Simulation summary

At the SevenNet-l3i5+D3(BJ) (machine-learned potential) level, ordered AlTe0.25Se0.25S0.5 in P3m1 ((0001)-plane biaxial strain: +1.5%) shows an energy relative to the unstrained cell of 3.324 meV/atom and a mean in-plane stress, positive in tension of 1.415 GPa.
At the PBE level, NaSrIn3P4 in P-43m ((001)-plane biaxial strain: +3%) shows an energy relative to the unstrained cell of 10.04 meV/atom and a mean in-plane stress, positive in tension of 1.864 GPa.
According to PBEsol, NbNi9Ga2 in P4/mmm ((001)-plane biaxial strain: -2%) has an energy relative to the unstrained cell of 7.950 meV/atom and a mean in-plane stress, positive in tension of -5.670 GPa.
According to PBE, Ag2CuSn in P2_1/m ((001)-plane biaxial strain: -1.2%) (remark: doubtful) has an energy relative to the unstrained cell of 1.075 meV/atom.
At the MACE-MPA-0 (machine-learned potential) level, a sheet of SnPtTe4 (+1.2% in-plane biaxial strain) shows an energy relative to the unstrained cell of 2.342 meV/atom and a mean in-plane stress, positive in tension of 0.642 N/m.
According to MACE-MPA-0 (machine-learned potential), Nb2CN in Pmmm (+1.5% [010] uniaxial strain) has an energy relative to the unstrained cell of 1.760 meV/atom and a uniaxial stress, positive in tension of 3.311 GPa.
At the PBEsol level, ordered NiSi0.75Ge0.25 in Pm (+2% [100] uniaxial strain) shows an energy relative to the unstrained cell of 2.707 meV/atom and a uniaxial stress, positive in tension of 3.308 GPa.
According to LDA, barium titanate in Amm2 ((001)-plane biaxial strain: +3%) has an energy relative to the unstrained cell of 23.88 meV/atom and a mean in-plane stress, positive in tension of 9.992 GPa.
At the PET-OMat-S (machine-learned potential) level, In6AsSb5 in P3m1 ((0001)-plane biaxial strain: +2%) shows an energy relative to the unstrained cell of 7.051 meV/atom and a mean in-plane stress, positive in tension of 1.504 GPa.
According to PBE, PbCdSnTe3 in Cm (+3% [100] uniaxial strain) has an energy relative to the unstrained cell of 2.280 meV/atom and a uniaxial stress, positive in tension of 0.723 GPa.
According to PBEsol, silica in Cc (-2.4% [010] uniaxial strain) has an energy relative to the unstrained cell of 1.559 meV/atom and a uniaxial stress, positive in tension of -1.024 GPa.
According to PET-OMat-S (machine-learned potential), a sheet of InSbSeTe2 (+1% biaxial strain in its plane) has an energy relative to the unstrained cell of 1.470 meV/atom and a mean in-plane stress, positive in tension of 0.750 N/m.
At the PBEsol level, AgCu3O2 in Cmce (+2% [100] uniaxial strain) shows an energy relative to the unstrained cell of 0.455 meV/atom and a uniaxial stress, positive in tension of 0.551 GPa.
According to PET-OMAD-S (machine-learned potential), HfMo3N4 in P-3m1 ((0001)-plane biaxial strain: -1.5%) has an energy relative to the unstrained cell of 7.993 meV/atom and a mean in-plane stress, positive in tension of -8.678 GPa.
According to MACE-MPA-0 (machine-learned potential), Hf5C4N in R-3m ((0001)-plane biaxial strain: +2.4%) has an energy relative to the unstrained cell of 25.82 meV/atom and a mean in-plane stress, positive in tension of 13.14 GPa.
According to GFN1-xTB (tight binding), SnGeSi14 in P-42m (-3% uniaxial strain along [100]) has an energy relative to the unstrained cell of 5.144 meV/atom and a uniaxial stress, positive in tension of -2.359 GPa.
At the MACE-MPA-0 (machine-learned potential) level, CuZr in Cm ((001)-plane biaxial strain: +1.5%) shows an energy relative to the unstrained cell of 2.513 meV/atom and a mean in-plane stress, positive in tension of 1.434 GPa.
At the SevenNet-0 (machine-learned potential) level, hexagonal cadmium sulfide ((0001)-plane biaxial strain: -0.8%) shows an energy relative to the unstrained cell of 0.862 meV/atom and a mean in-plane stress, positive in tension of -0.666 GPa.
According to PET-OMat-S (machine-learned potential), ordered Hf0.5Zr0.5Mo2N3 in P3m1 ((0001)-plane biaxial strain: -0.8%) has an energy relative to the unstrained cell of 1.903 meV/atom and a mean in-plane stress, positive in tension of -3.651 GPa.
At the PET-OMAD-S (machine-learned potential) level, a sheet of CdGeI6 (-0.8% in-plane biaxial strain) shows an energy relative to the unstrained cell of 0.457 meV/atom and a mean in-plane stress, positive in tension of -0.170 N/m.
According to PBE, ordered Ga0.5Al0.5Bi in P-4m2 (+1% [001] uniaxial strain) has an energy relative to the unstrained cell of 0.409 meV/atom and a uniaxial stress, positive in tension of 0.358 GPa.
At the SevenNet-0 (machine-learned potential) level, ordered Nb0.5Ta0.5Mo in Fm-3m ((001)-plane biaxial strain: -1%) shows an energy relative to the unstrained cell of 2.283 meV/atom and a mean in-plane stress, positive in tension of -2.124 GPa.
At the Vashishta (force field) level, 27R-silicon carbide (+0.8% [11-20] uniaxial strain) shows an energy relative to the unstrained cell of 0.681 meV/atom and a uniaxial stress, positive in tension of 2.624 GPa.
According to PBE, ScGeSbTe4 in I-4m2 ((001)-plane biaxial strain: -1.5%) (remark: doubtful) has an energy relative to the unstrained cell of 6.157 meV/atom.
According to PET-OMat-S+D3(BJ) (machine-learned potential), Cd3ZnSe2Te2 in Cm (-3% uniaxial strain along [001]) has an energy relative to the unstrained cell of 3.571 meV/atom and a uniaxial stress, positive in tension of -1.231 GPa.
According to SevenNet-l3i5 (machine-learned potential), TaNbC in P3m1 ((11-20)-plane biaxial strain: -1.5%) has an energy relative to the unstrained cell of 8.724 meV/atom and a mean in-plane stress, positive in tension of -6.638 GPa.
According to vdW-DF-C09, titanium dioxide-II (-0.5% [001] uniaxial strain) has an energy relative to the unstrained cell of 0.231 meV/atom and a uniaxial stress, positive in tension of -1.276 GPa.
According to SevenNet-l3i5+D3(BJ) (machine-learned potential), Bi3Se4Br in C2/m (-0.8% [010] uniaxial strain) has an energy relative to the unstrained cell of 0.266 meV/atom and a uniaxial stress, positive in tension of -0.378 GPa.
According to PBEsol, Pt3Ni3Sn2 in P-4m2 (ε = -2.4% along [110], all other strain components zero) has an energy relative to the unstrained cell of 9.798 meV/atom and a uniaxial stress, positive in tension of -8.992 GPa.
At the PET-OMat-S (machine-learned potential) level, V6SnSb in Pm-3 ((110)-plane biaxial strain: -1%) shows an energy relative to the unstrained cell of 2.031 meV/atom and a mean in-plane stress, positive in tension of -2.143 GPa.
At the rev-vdW-DF2 level, Mo4S3Te5 in Cm (-2.25% uniaxial strain along [100], other dimensions held) shows an energy relative to the unstrained cell of 2.071 meV/atom and a uniaxial stress, positive in tension of -1.294 GPa.
According to EAM (force field), TiMo in Cmmm (+0.5% [010] uniaxial strain) (remark: doubtful: it relaxed to a cell whose proportions differ from the given one's by over 8%) has an energy relative to the unstrained cell of 0.282 meV/atom and a uniaxial stress, positive in tension of 1.096 GPa.